First-principles data

DFT-PBEsol predicts that intermetallic LuZr3 (Pmm2) has a resistivity at 300 K of 51 μΩ cm.

DFT-r2SCAN gives intermetallic LuNiCuZn (R3m) a resistivity at 300 K of 12 μΩ cm.

DFT-PBEsol predicts that LaPt2Mg2 (P4/mmm) has a resistivity at 300 K of 18 μΩ cm.

DFT-PBEsol gives HfVGe2 (Imm2) a resistivity at 300 K of 106 μΩ cm.